Simulation summary

the gas-phase dissociative ionization e⁻ + CrCpF → CrF + Cp⁺ + 2 e⁻ was studied in r2SCAN-D4//ωB97X-D3(BJ) (remark: not checked against measurements), where its minimum energy thermochemically required for the reaction at 0 K equals 11.18 eV.